With GGA-PBEsol, we obtain for RbKH2S2O6 [P1] (+3% uniaxial strain along [001], other dimensions held) an E(ε) − E(0) of 0.571 meV/atom and a σ (uniaxial, tension positive) of 0.765 GPa.
Calculations on C6H14AgN4O12 [P-1] (+2% biaxial strain in the (001) plane) with r2SCAN+D3(BJ) yield an E(ε) − E(0) of 0.962 meV/atom and a half-trace of the in-plane stress tensor (compression negative) of 0.847 GPa.
Calculations on SC16 GaAs [Pa-3] (-4.5% uniaxial strain along [111], other dimensions held) with r²SCAN yield an E(ε) − E(0) of 19.41 meV/atom and a σ (uniaxial, tension positive) of -6.844 GPa.
Calculations on PdPt3In4 [Im-3m] (+1.5% uniaxial strain along [110], other dimensions held) with CHGNet 0.3.0 (machine-learned potential) yield an E(ε) − E(0) of 1.777 meV/atom and a σ (uniaxial, tension positive) of 1.945 GPa.
Calculations on the Cu-Bi compound CuBi [Pmma] (-2% biaxial strain in the (001) plane) with r2SCAN+D3(BJ) yield an E(ε) − E(0) of 10.18 meV/atom and a half-trace of the in-plane stress tensor (compression negative) of -3.769 GPa.
Calculations on the indium gallium aluminum phosphide In3Ga4AlP8 [Pm] (+2.25% shear strain between [100] and [010]) with PET-OMAD-S (machine-learned potential) yield an E(ε) − E(0) of 0.875 meV/atom and a tangential stress of 0.550 GPa.
Calculations on Y2WMoSi2C [Cm] (-1% uniaxial strain along [001]) with PET-OMAD-S (machine-learned potential) yield an E(ε) − E(0) of 0.616 meV/atom and a σ (uniaxial, tension positive) of -1.161 GPa.
With GGA-PBEsol, we obtain for the strontium tin oxide SrSnO3 [Imma] (+2.4% uniaxial strain along [010]) an E(ε) − E(0) of 4.637 meV/atom and a σ (uniaxial, tension positive) of 4.739 GPa.